Computed values

With MACE-MPA-0 (machine-learned potential), we obtain for Zr₃Ti₃Ge₂P (P6̄2m, hexagonal) (remark: without LO-TO splitting) a highest zone-center phonon frequency of 365 cm⁻¹.
Calculations on InAl₆P₇ (R3m, rhombohedral) with r2SCAN yield a bulk modulus of 87 GPa.